Computed values

Ti$_{2}$PdS$_{6}$ (P$\bar{1}$), 2D form, 2-layer by rVV10 → electron affinity 5.4 eV
Mg$_{5}$Sc$_{6}$Al (Cmmm), neutral interstitial H atom, supercell size: 36 atoms by MS-PBEl → density of states within about 0.4 eV of the Fermi level 0.832 states/eV per atom
ZrCuSiP (P4/nmm) by r²SCAN (remark: doubtful) → density of states within about 0.4 eV of the Fermi level 0.152 states/eV per atom
Nb2V3Rh (P63/mmc), Mo substituting for V, 16.7% Mo by PBEsol → density of states within about 0.4 eV of the Fermi level 1.058 states/eV per atom
Sn$_{4}$SiGe$_{5}$ (Cm), neutral Sn vacancy (site 3 of 4), 30-atom cell, chemical potentials of the pure elements by MS1 (remark: doubtful: it includes the strain energy of another functional's geometry) → defect formation energy 1.6 eV
MoPd12 (Im-3), (001) surface, 11.0 Å film by r²SCAN → density of states within about 0.2 eV of the Fermi level 0.968 states/eV per atom
InSn (Pmmn), (001) slab, 20.1 Å slab by LDA (remark: doubtful) → work function 4.3 eV
Tl$_{2}$ZrSe$_{3}$ (P2$_{1}$/m), (010) slab, 8.0 Å slab by mBEEF (remark: doubtful: it includes the strain energy of another functional's geometry) → surface energy 0.2 J/m2
ScNi5Al4 (P4/mmm) by r²SCAN → density of states within about 0.4 eV of the Fermi level 0.473 states/eV per atom
beta-NaFeO2-type lithium indium disulfide, (100) slab, 10.3 Å slab by r²SCAN → ionization energy 6.2 eV
Sb$_{2}$TeSe$_{2}$ (C2/m) by rev-vdW-DF2 → transverse speed of sound in a polycrystal 1.900 km/s, elastic Debye temperature 204.3 K
BaCo2N2 (I4/mcm), (101) surface, 7.5 Å film by vdW-DF2 → work function 3.7 eV